DFT results

r2SCAN on HSE06 geometries gives substitutional carbon on the oxygen site (C$_{\mathrm{O}}$) in magnesium oxide (charge +2, spin 1, about C2v symmetry, nucleus: C with 1 O at 1.39 Å and 4 Mg at 2.10 to 2.30 Å, part of the defect and with the most spin) (remark: this charge is never the stable one) a spin-up minus spin-down electron count in the atom's Voronoi cell of 1.322 electrons.

DD-PBE0 on HSE06 geometries predicts that interstitial O next to interstitial O in α-Al2O3 (R-3c) (charge +1, spin 1/2, about C1 symmetry, nucleus: Al with 5 O at 1.77 to 2.11 Å, 2.48 Å from the atom with the most spin) has a spin-up minus spin-down electron count in the atom's Voronoi cell of -0.003 electrons.

HSE06 predicts that the carbon–fluorine complex (C$_{\mathrm{i}}$–F$_{\mathrm{i}}$) in silicon (charge 0, spin 1/2, about Cs symmetry, nucleus: Si with 1 F at 1.66 Å, 1 C at 1.79 Å and 2 Si at 2.31 Å, 1.79 Å from the atom with the most spin) (remark: sensitive to the k-mesh) has a spin-up minus spin-down electron count in the atom's Voronoi cell of 0.010 electrons, an integrated s spin density inside the atomic PAW sphere of -0.005 electrons, a p contribution to the site's PAW-sphere spin magnetisation of -0.010 electrons and a d-projected spin magnetization within the atom's PAW sphere of 0.015 electrons.

HSE06 gives the magnesium–vacancy complex (Mg$_{\mathrm{Si}}$–V$_{\mathrm{N}}$) in β-silicon nitride (P6$_3$/m, hexagonal) (charge 0, spin 1/2, on the N site with 3 Si at a mean 1.73 Å, about Cs symmetry, nucleus: Si with 4 N at 1.72 to 1.76 Å, 4.75 Å from the atom with the most spin, mean of 2 alike) (remark: this charge is never the stable one) a spin-up minus spin-down electron count in the atom's Voronoi cell of 0.003 electrons, an integrated s spin density inside the atomic PAW sphere of 0.001 electrons, a p contribution to the site's PAW-sphere spin magnetisation of 0.001 electrons and a d-projected spin magnetization within the atom's PAW sphere of 0.001 electrons.

r2SCAN on HSE06 geometries gives the zirconium–oxygen complex (Zr$_{\mathrm{Si}}$–O$_{\mathrm{i}}$) in α-quartz silica (P3$_2$21, trigonal) (charge +2, spin 1, about C1 symmetry, nucleus: Si with 4 O at 1.56 to 1.91 Å, 2.76 Å from the atom with the most spin) a spin-up minus spin-down electron count in the atom's Voronoi cell of 0.021 electrons.

PBEsol on HSE06 geometries gives a vacancy of Ga next to a vacancy of P in zinc-blende GaP (F-43m) (charge +1, spin 1/2, about Cs symmetry, nucleus: Ga with 4 P at 2.34 to 2.38 Å, 2.35 Å from the atom with the most spin, mean of 2 alike) a spin-up minus spin-down electron count in the atom's Voronoi cell of 0.016 electrons.

PBEsol on HSE06 geometries gives substitutional fluorine on the nitrogen site (F$_{\mathrm{N}}$) in gallium nitride (charge +1, spin 1/2, about Cs symmetry, nucleus: F with 3 Ga at 2.05 to 2.07 Å, part of the defect, 2.67 Å from the atom with the most spin) (remark: this charge is never the stable one) a spin-up minus spin-down electron count in the atom's Voronoi cell of 0.125 electrons.

PBEsol on HSE06 geometries gives O on N's site next to a vacancy of N in Si2N2O (Cmc21) (charge +1, spin 1/2, about C1 symmetry, nucleus: Si with 1 O at 1.61 Å and 2 N at 1.70 to 1.72 Å, with the most spin) (remark: this charge is never the stable one) a spin-up minus spin-down electron count in the atom's Voronoi cell of 0.262 electrons.

r2SCAN on HSE06 geometries gives a vacancy of O in monoclinic HfO2 (P21/c) (charge -1, spin 1/2, on the O site with 4 Hf at a mean 2.20 Å, about C1 symmetry, nucleus: Hf with 6 O at 2.09 to 2.21 Å, 3.26 Å from the atom with the most spin) a spin-up minus spin-down electron count in the atom's Voronoi cell of 0.195 electrons.

PBEsol on HSE06 geometries predicts that a vacancy of Si next to interstitial H in 3C-SiC (F-43m) (3C polytype, charge 0, spin 3/2, about C3v symmetry, nucleus: Si with 4 C at 1.88 to 1.89 Å, 4.61 Å from the atom with the most spin, mean of 3 alike) (remark: a state with opposed spins is lower; not HSE06's ground state) has a spin-up minus spin-down electron count in the atom's Voronoi cell of 0.008 electrons.

PBEsol on HSE06 geometries gives the aluminum–fluorine complex (Al$_{\mathrm{Ga}}$–F$_{\mathrm{i}}$) in IGZO (P2/m, monoclinic) (Ga and Zn ordered in rows, charge 0, spin 1/2, about C1 symmetry, nucleus: In with 6 O at 2.14 to 2.25 Å, 4.94 Å from the atom with the most spin) a spin-up minus spin-down electron count in the atom's Voronoi cell of 0.000 electrons.

HSE06 predicts that a missing indium atom (V$_{\mathrm{In}}$) in indium phosphide (charge 0, spin 1/2, about Cs symmetry, nucleus: P with 4 In at 2.54 to 2.60 Å, 2.6 Å from the atom with the most spin, mean of 2 alike) (remark: a lower, rearranged state exists; the state is in doubt) has a spin-up minus spin-down electron count in the atom's Voronoi cell of 0.063 electrons, an integrated s spin density inside the atomic PAW sphere of 0.008 electrons, a p contribution to the site's PAW-sphere spin magnetisation of 0.025 electrons and a d-projected spin magnetization within the atom's PAW sphere of 0.002 electrons.

PBEsol on HSE06 geometries gives substitutional iron on the indium site (Fe$_{\mathrm{In}}$) in bixbyite indium oxide (Ia-3, cubic) (charge +1, spin 2, on the In site with 6 O at a mean 2.19 Å, about C2 symmetry, nucleus: In with 6 O at 2.12 to 2.29 Å, 3.33 Å from the atom with the most spin, mean of 2 alike) a spin-up minus spin-down electron count in the atom's Voronoi cell of 0.006 electrons.